Simulation summary

Formula, Space group, Theory, Direct absorption onset at α = 1 μm⁻¹ [eV], Calculated absorption onset relative to the band gap [eV], Direct absorption onset at α = 10 μm⁻¹ [eV], Coefficient of direct absorption for 589 nm light [per μm], Maximum theoretical PV efficiency for a 0.5-micrometer-thick absorber (direct absorption only) [%]
C18H12F4MnN2O6, P-1, r²SCAN+rVV10 shifted to the HSE06 gap, 4.29, 1.46, 4.61, 0.00, 1.1
triclinic C21H21NO, P1, r²SCAN+rVV10 shifted to the HSE06 gap, 3.64, 0.11, 3.65, 0.00, 0.7
HgMoO4, C2/c, r²SCAN shifted to the HSE06 gap, 3.91, 0.34, 4.47, 0.00, 0.1
orthorhombic Ce2ThO6, Immm, r²SCAN shifted to the HSE06 gap, 3.61, 0.15, 3.75, 0.00, 0.8
monoclinic RbSnBrCl2, P21/m, r²SCAN+rVV10 shifted to the HSE06 gap, 3.61, 0.07, 3.68, 0.00, 0.9
monoclinic K2NiZr2F12·6H2O, P21/c, r²SCAN+U shifted to the HSE06 gap, 7.40, 0.87, 7.52, 0.00, 0.0
monoclinic CsTiP2O7, P21/c, r²SCAN+U shifted to the HSE06 gap, 3.32, 0.22, 6.01, 0.00, 0.9
orthorhombic RbLuMgS3, Cmcm, r²SCAN+rVV10 shifted to the HSE06 gap, 4.07, 0.11, 4.55, 0.00, 0.0
monoclinic Cm(OH)2Br, P21/m, r²SCAN shifted to the HSE06 gap, 5.57, 0.08, 5.80, 0.00, 0.0
monoclinic LaAtCl2, P21/m, r²SCAN+rVV10 shifted to the HSE06 gap, 3.70, 0.15, 3.98, 0.00, 0.6
orthorhombic KFeCl4, Pnna, r²SCAN+U+rVV10 shifted to the HSE06 gap, 3.78, 0.02, 3.86, 0.00, 0.3
C6H16CdN2O11, C2/c, r²SCAN+rVV10 shifted to the HSE06 gap, 5.36, 0.06, 5.60, 0.00, 0.0
monoclinic GaPO4, Cc, r²SCAN shifted to the HSE06 gap, 7.46, 0.88, 8.06, 0.00, 0.0
tetragonal PbPdF4, I4/mcm, r²SCAN shifted to the HSE06 gap, 3.60, 0.56, 4.11, 0.00, 0.9
triclinic C18H18CoN4O6, P-1, r²SCAN+rVV10 shifted to the HSE06 gap, 3.26, 0.09, 5.03, 0.00, 2.0
monoclinic Cu(CO)(HSO4), P21/c, r²SCAN+rVV10 shifted to the HSE06 gap, 5.27, 0.19, 5.43, 0.00, 0.0
orthorhombic InBF4, Pnma, r²SCAN shifted to the HSE06 gap, 5.51, 0.15, 5.64, 0.00, 0.0
trigonal Ba3SrSi2O8, P-3m1, r²SCAN shifted to the HSE06 gap, 6.20, 0.03, 6.71, 0.00, 0.0
monoclinic C8H6S2, P21/c, r²SCAN+rVV10 shifted to the HSE06 gap, 3.39, 0.17, 3.44, 0.00, 1.7
monoclinic C12H26O2, P21/c, r²SCAN+rVV10 shifted to the HSE06 gap, 7.75, 0.28, 8.69, 0.00, 0.0
rhombohedral KNa(BH4)2, R-3m, r²SCAN shifted to the HSE06 gap, 7.90, 0.22, 8.04, 0.00, 0.0
trigonal Ba2La2MgTi3O12, P-3, r²SCAN shifted to the HSE06 gap, 3.56, 0.09, 4.16, 0.00, 1.1
C12H16ClN3O2S, P-1, r²SCAN+rVV10 shifted to the HSE06 gap, 4.31, 0.10, 4.41, 0.00, 0.0
triclinic C12H16BrNO3, P-1, r²SCAN+rVV10 shifted to the HSE06 gap, 4.93, 0.05, 4.97, 0.00, 0.0
monoclinic C13H8Cu2N3O4, Cc, r²SCAN+rVV10 shifted to the HSE06 gap, 3.20, 0.07, 5.53, 0.00, 1.0
hexagonal SrTe, P63/mmc, r²SCAN+rVV10 shifted to the HSE06 gap, 3.21, 0.62, 3.40, 0.00, 2.8
Cs3RbV2O7, C2/m, r²SCAN shifted to the HSE06 gap, 5.21, 0.03, 5.29, 0.00, 0.0
trigonal RbBi(SeO4)2, P-3, r²SCAN shifted to the HSE06 gap + spin-orbit coupling, 4.45, 0.06, 4.54, 0.00, 0.0
rhombohedral KBa3BiO6, R-3c, r²SCAN shifted to the HSE06 gap, 3.52, 0.25, 3.93, 0.00, 1.2
monoclinic C7H4AgBrO3, P21/c, r²SCAN+rVV10 shifted to the HSE06 gap, 3.69, 0.09, 4.13, 0.00, 0.6
trigonal Ra3P2S8, P-3m1, r²SCAN+rVV10 shifted to the HSE06 gap, 3.80, 0.68, 4.54, 0.00, 0.4
rhombohedral Li2CaMnCl6, R3, r²SCAN+U shifted to the HSE06 gap, 6.39, 0.58, 6.49, 0.00, 0.0